Computed values

According to r2SCAN meta-GGA, pyrite-type PtP2 (Pa-3, no. 205) has a pressure derivative of the highest mode frequency of 3.2 cm-1/GPa, a γi of the highest-frequency mode of 1.20, a lowest Grüneisen parameter among modes from 50 cm-1 upward of 0.76 and a B of 192 GPa.

According to r2SCAN meta-GGA, Ba4MgSi2N6 (Fddd, no. 70) has a pressure derivative of the highest mode frequency of 7.0 cm-1/GPa, a γi of the highest-frequency mode of 0.65, a lowest Grüneisen parameter among modes from 50 cm-1 upward of -0.5 and a B of 80 GPa.

According to r2SCAN meta-GGA, the yttrium cobalt silicide YCo2Si2 (I4/mmm, no. 139) has a pressure derivative of the highest mode frequency of 5.8 cm-1/GPa, a γi of the highest-frequency mode of 2.21, a lowest Grüneisen parameter among modes from 50 cm-1 upward of 1.13 and a B of 156 GPa.

According to r2SCAN+rVV10, K4EuP2S8 (Ibam, no. 72) has a pressure derivative of the highest mode frequency of 5.5 cm-1/GPa, a γi of the highest-frequency mode of 0.24, a lowest Grüneisen parameter among modes from 50 cm-1 upward of 0.11 and a B of 26 GPa.